gas-phase dissociation TeMe(vinyl) → TeMe + C2H3
functional: r2SCAN-D4//ωB97X-D3(BJ)
remark: not checked against measurements
BDE at 0 K: 2.48 eV

PtGe2 (Pnnm, #58), r2SCAN-relaxed structure, c < a < b
functional: PBEsol + Boltzmann transport with a constant relaxation time
remark: the same calculation in r2SCAN missed its lab check on Hall coefficients for a constant mean free path
initial slope dρ_H/dB of the ordinary Hall resistivity for B ∥ a at 295 K (negative if electron-like): 6.91 ×10⁻¹⁰ m³/C
weak-field ordinary Hall coefficient at 295 K with the magnetic field along the b axis: 5.36 ×10⁻¹⁰ m³/C
normal Hall coefficient at 295 K in a weak magnetic field parallel to c (negative for n-type conduction): 4.81 ×10⁻¹⁰ m³/C
directional mean of the ordinary Hall coefficient for ω_cτ ≪ 1 at 295 K (R_H < 0 for electrons): 5.70 ×10⁻¹⁰ m³/C

amorphous InGaZnO4 with a low mass density of 5.53 g cm⁻³, O atom (bonded to 2 In and 2 Ga at 1.89 to 2.39 Å), quenched structure 5, no defects
functional: r2SCAN with semicore states
remark: such values missed their lab check; a learned potential made the glass
¹⁷O C_Q: 3.22 MHz

clean Ru(0001), surface Ru atom (bonded to 9 Ru, and to O of the adsorbate; level with the adsorbate-free surface's top heavy atom; one of 2 alike) beside intact adsorbed benzaldehyde, coverage = 0.99/nm2
functional: r2SCAN ΔSCF on r2SCAN+rVV10 geometries
remark: its lab check passed, but had no case like this
Ru 3d5/2 core-electron binding energy (CEBE) from E_F on a scale anchored to one measured line: 279.68 eV
Ru 3d5/2 BE shift from the substrate signal: -0.32 eV
Ru 3d5/2 XPS shift due to initial-state effects, measured from the substrate's own peak: -0.24 eV
screening component of the substrate-referenced ruthenium 3d5/2 binding-energy shift: -0.08 eV

amorphous In-Ga-Zn oxide (In:Ga:Zn = 3:1:1), In atom (bonded to 5 O and 1 H; to 5 O without the defect; 1.94 Å from the defect) at interstitial H (charge -1; as H on metal; nearest metals Zn at 1.7 Å, In at 1.9 Å, Zn at 2.5 Å, Ga at 3.0 Å and In at 3.1 Å)
functional: HSE06 on r2SCAN geometries
remark: such values missed their lab check, which had only other elements; a learned potential made the glass; usually not the lowest form at this charge
nuclear quadrupole interaction constant C_Q(¹¹⁵In): 136 MHz

amorphous In-Ga-Zn oxide (In:Ga:Zn = 2:3:1), O atom (neighbours Ga at 1.90 Å (which has 4 O), Zn at 2.03 Å (4 O), Ga at 2.03 Å (5 O), In at 2.19 Å (5 O); 2.37 Å from the defect) at an O vacancy (charge +1; the missing O was bonded to 1 In and 2 Ga; nearest metals Ga at 1.8 Å, In at 2.1 Å, Ga at 2.6 Å, Ga at 3.4 Å and Ga at 3.7 Å)
functional: HSE06 on r2SCAN geometries
remark: not checked against measurements; a learned potential made the glass; this form is never the stable one in HSE06
Fermi contact coupling A_iso of ¹⁷O: -92.0 MHz
¹⁷O HFC tensor principal value of least magnitude: -84.0 MHz
¹⁷O hyperfine principal value (intermediate in magnitude): -84.0 MHz
largest-magnitude principal value of the ¹⁷O hyperfine tensor: -107 MHz

SiMe3(NMe2) adsorbed on bare GaN(10-10), non-dissociative adsorption, θ = 1.01 nm⁻²
functional: ωB97M-V//r2SCAN+rVV10
remark: not checked against measurements; at best metastable, as a reacted form is lower in r2SCAN+rVV10
ΔE_ads (negative means binding): -1.85 eV

ZrSiO4 (I41/amd), vacancy of Si, charge -1, spin 1/2, about C1 symmetry, nucleus: Si with 4 O at 1.62 to 1.63 Å, 2.94 Å from the atom with the most spin
functional: HSE
remark: the state is in doubt; the isotropic part lacks core polarization
²⁹Si isotropic hf coupling (A_xx + A_yy + A_zz)/3: -0.17 MHz
A_dip(²⁹Si) (A∥ = A_iso + 2A_dip): -0.49 MHz

the gas-phase reaction AgBr → Ag + Br
functional: a collision-limit estimate on CCSD(T)//PBE0-D3(BJ)
remark: not checked against measurements
log10 k_∞ (s⁻¹), upper bound, 200 °C: -15.3
log10 k_∞ (s⁻¹), upper bound, 300 °C: -10.1
log10 k_∞ (s⁻¹), upper bound, 400 °C: -6.5

gas-phase reaction Al(CH3)ClI → Al(CH3)I + Cl
functional: r2SCAN+rVV10//PBE0-D3(BJ)
remark: not checked against measurements
molar reaction enthalpy at 298 K: 482.0 kJ/mol

gaseous SiCpH2⁻, singlet, rearranged, anion of: (cyclopentadienyl)dihydridosilicon
functional: ωB97X-D3(BJ)
vibrational zero-point energy: 2.651 eV

Cl-terminated Si(001)-(2×1), reaction GeCl2(g) + Cl* → GeCl3* (insertion in a surface bond) at a surface Ge atom next to Si, 2.36 nm² supercell
functional: rev-vdW-DF2//r2SCAN+rVV10
remark: not checked against measurements
E(TS) − E(adsorbed reactants): 0.64 eV
ΔE‡ relative to separated reactants: 0.28 eV
activation energy of the backward reaction: 0.75 eV
overall kinetic barrier (largest E_later − E_earlier over all pairs of states): 0.64 eV

Al (Fm-3m, #225), Ti_Al-B_i pair, cell with 108 lattice sites, defect–defect distance 3.18 Å, 3 bridging host atoms, B 6-fold coordinated to Al
functional: PBEsol on rescaled r2SCAN geometries
remark: not checked against measurements; takes r2SCAN's k-mesh correction, which is too large for this functional; the interaction reaches far, so further shells and periodic images may matter
pair binding energy (positive when binding is favorable): -0.235 eV

reaction Ta((CH3)3CNH)(NH3)* → Ta((CH3)3CNH)(NH2)* + H* on N-terminated ε-TaN(10-11)
functional: rev-vdW-DF2
remark: this method puts whole depositions too far uphill
ΔE_r (each adsorbed species calculated separately): -1.45 eV

Σ41 (443)[1-10] symmetric tilt grain boundary in fcc Cu
functional: GGA-PBEsol
remark: not checked against measurements; a lower structure may exist; may depend on the cell's size
work of separation into two free surfaces: 2.91 J/m^2

transition state for MoCl5 + Si(NH2)(OSiH3)3 → Mo(NH2)Cl4 + SiCl(OSiH3)3 in the gas phase, doublet path; second reactant: a molecular model of an amino group on oxide; surface modeled: silicon oxynitride
functional: ωB97X-D3(BJ)
magnitude of ν_imag: 248 cm⁻¹
overall charge on the first reactant's atoms by Hirshfeld (stockholder) partitioning: 0.04 e
total spin population on the atoms of the first reactant: 1.01

clean 2×1 surface of pseudomorphic Si0.75Ge0.25(001) with the Si in-plane lattice parameter (in-plane strain −1.0%), reaction SiH3CH3(g) → SiH2CH3* + H* (dissociative adsorption; SiH2CH3 goes to the Ge atom and H to the Si atom) at the two atoms of one dimer (bare Si and bare Ge), 2.36 nm² surface cell
functional: transition-state theory on HSE06-D3(BJ)//r2SCAN+rVV10
remark: r2SCAN+rVV10 missed its lab check on barriers; one random arrangement of the alloy
log10 of the gas-surface reaction rate in s⁻¹ per free site at a reactant gas pressure of 1 Torr and 400 °C: 3.2
log10 of the gas-surface reaction rate in s⁻¹ per free site at a reactant gas pressure of 1 Torr and 600 °C: 3.0
log10 of the gas-surface reaction rate in s⁻¹ per free site at a reactant gas pressure of 1 Torr and 800 °C: 2.9
log10 of the gas-surface reaction rate in s⁻¹ per free site at a reactant gas pressure of 1 Torr and 1000 °C: 2.9
lg(k/s⁻¹), adsorbed state → TS, at 400 °C: 8.5
lg(k/s⁻¹), adsorbed state → TS, at 600 °C: 9.4

the reaction CH4* → CH3* + H* on Al-terminated Al3Ta(110)
functional: optB88-vdW//rev-vdW-DF2
remark: not checked against measurements
ΔE_r (each adsorbed species calculated separately): 0.49 eV

clean monoclinic HfO2(-111) surface, surface Hf atom (bonded to 6 O, and to Cl of the adsorbate; 1.4 Å below the adsorbate-free surface's top heavy atom; one of 3 alike) beside the adsorbed product of the step HfCl4 → HfCl3* + Cl*, coverage = 0.76/nm2
functional: PBEsol ΔSCF on r2SCAN+rVV10 geometries
remark: its lab check passed, but had no case like this; the product may have lower forms; less sure for a transition metal in a compound
Hf 4f7/2 BE shift from the substrate signal: 0.07 eV

wurtzite ZnO (P63mc, #186), N_O, q = -1, defect density 1×10²⁰ cm⁻³, without phonon-carrier scattering, orientational average
functional: HSE06 (partly with r2SCAN force constants) + T-matrix and Boltzmann transport
remark: the same calculation in r2SCAN missed its lab check on dopants that give free carriers; the defect's scattering is probably a little low
drop in κ_lat at room temperature: 5.7 %
excess thermal resistivity at room temperature: 1.1 m K/kW

diamond cubic Si (Fd-3m, #227), V_Si–As_Si center, charge 0, spin 1/2, about Cs symmetry, nucleus: Si with 4 Si at 2.36 Å, 3.82 Å from the atom with the most spin
functional: DD-PBE0 on HSE06 geometries
atomic spin population (Voronoi partitioning): 0.037 electrons

polar orthorhombic HfO2 (space group Pca2_1) with 6.25% of the cations replaced by Y and 6.25% by Nb, (001) growth plane, 0% biaxial strain, disorder represented by a single quasi-random Hf28Y2Nb2O64 supercell
functional: r²SCAN
remark: not checked against measurements
mean static dielectric constant at fixed strain: 23.0
out-of-plane static dielectric constant at fixed strain: 23.5
mean optical dielectric constant: 4.79
κ along the long axis a (static, fixed strain): 20.2
ε_22(0), electronic plus ionic, at fixed strain: 25.3
ε_33^S (static, polar axis c): 23.5

the gas-phase dissociative electron attachment e⁻ + FeCpEt(CO) → FeCp(CO) + C2H5⁻
functional: PBE0-D3(BJ)//ωB97X-D3(BJ)
remark: not checked against measurements; a ground state's spin is unsure
thermochemical reaction threshold ΔE(0 K): 1.83 eV

C40 VSi2 (P6222)
functional: optB88-vdW//rev-vdW-DF2
ΔH_f(298 K), harmonic approximation: -0.323 eV atom⁻¹

N at the coherent twin boundary of a Σ3 (111)[1-10] symmetric tilt bicrystal of fcc Rh, interstitial occupancy, solute areal density of 3.2×10¹⁴ cm⁻²
functional: PBEsol + Landauer transport
remark: the same calculation in r2SCAN missed its lab check on pure metals' clean boundaries; the solute hardly binds there; the solute's site lies off the boundary plane; may not be converged
ΔRA relative to the clean boundary: 0.118 fΩ m²
AR: 0.196 fΩ m²
mean electron reflection probability: 30.1 %
areal Landauer conductance: 1.538 ×10¹⁵ S/m²

Co (P63/mmc, #194), freestanding (0001) thin film (t = 0.99 nm), 5-atomic-layer-thick film
functional: RPBE on rescaled PBEsol geometries
remark: not checked against measurements
energy ΔE above the bulk crystalline phase (T = 0 K): 0.259 eV atom⁻¹
energy relative to bulk, normalised to the nominal surface area (T = 0 K): 1.89 J/m^2

formation of [Sb(C4H3O6)(OH)(H2O)]⁻ from aqueous [Sb(C4H4O6)(OH)(H2O)2] with release of H2O and H⁺, ligand, in any protonation state: L-tartrate
functional: r2SCAN-D4/SMD//B3LYP-D4 with 12 explicit outer waters
remark: the same calculation in ωB97M-V/SMD missed its lab check; the method's mean absolute error on like measurements is 2.6 log units
dissociation constant (pKa, 25 °C): 2.0

aqueous reaction Si(OH)F2-NHSiH3 + HF2⁻ (Si–N scission, SiN_x cluster model), 3 added explicit waters, c(etchant) = 1 mol/L, along the associative path
functional: PBE0-D3(BJ)/SMD//B3LYP-D4
remark: this method missed its lab check; the change with temperature is unreliable; ωB97M-V's Si-N barriers are far below those from measured etch rates
log10 of the Eyring rate constant per bond (s⁻¹) at 80 °C and 1 M etchant: 7.4

gas-phase reaction IrO2F⁻ → IrOF⁻ + O
functional: ωB97M-V//ωB97X-D3(BJ)
remark: not checked against measurements
energy of dissociation at 0 K: 4.33 eV

gas-phase reaction PCl2(OMe) → PCl2 + OMe
functional: ωB97M(2)//PBE0-D3(BJ)
remark: not checked against measurements
DH_298 (bond dissociation enthalpy): 370.0 kJ/mol

Ti2Cu (I4/mmm, #139), structure optimized with r2SCAN
functional: r²SCAN
mean Fermi velocity v_F: 4.34 ×10⁵ m/s

HF/SiO2(0001) (α-quartz, 4.9 molecules nm⁻² adsorbed on the clean siloxane-bridged surface), 1.44 nm² surface cell
functional: r2SCAN+rVV10
remark: a rebuilt layer, which a real surface needn't reach
mean QTAIM (Bader) atomic charge of added F bonded to 1 Si: -0.86 e
average F–Si bond length of added F bonded to 1 Si: 1.577 Å